formula & symmetry & case & theory & band gap of the r2SCAN run from which G0W0 starts [eV] \\
\hline
CrSeI & Pmmn, no. 59 & start: r²SCAN & DFT (r2SCAN) & 0.41 \\